alpha-GeS, biaxially strained by +2% in the (100) plane | PBEsol (remark: doubtful) | electron effective mass: 0.30 mₑ
ScB₄Al₃N₈ in Pm | PBEsol | electron effective mass: 1.22 mₑ
Sn₂GeSiO₈ in Pm | LDA | electron effective mass: 0.24 mₑ
Ba₃ZrTi₂O₉ in P4/mmm | WC | electron effective mass: 0.62 mₑ
ScN in P6₃/mmc, biaxially strained by +1.5% in the (0001) plane | LDA (remark: doubtful: the gap is so narrow that the bands may be inverted) | electron effective mass: 0.32 mₑ
RuO4 in C2/c | rev-vdW-DF2 | electron effective mass: 2.45 mₑ
TiGe2O6 in C222 | PBEsol | electron effective mass: 1.92 mₑ
MgHgS₁₀ in C2/m | PBE+D3(BJ) (remark: doubtful: the gap is so narrow that the bands may be inverted) | electron effective mass: 0.45 mₑ
GaTe, sheet, on the lattice of GaSe | r2SCAN+rVV10 | electron effective mass: 0.28 mₑ
YScGa₄N₆ in Cm | PBEsol | electron effective mass: 0.47 mₑ
BaSc2HfO6 in P4/mmm | PBE | electron effective mass: 0.61 mₑ
SnCdZn₂O₄ in Pm | PBEsol | electron effective mass: 0.65 mₑ